Calculated properties

Crystal	Symmetry	Functional	Result
KNaSbF7	P3	HSE06	computed E_g (direct) 5.41 eV
TlMg₃Sr	I4mm	r2SCAN	crystal density 4.20 g/cm3; energy above the convex hull of competing phases 84 meV per atom; E_coh per atom 1.95 eV atom⁻¹; density of states at the Fermi level 0.67 per eV per atom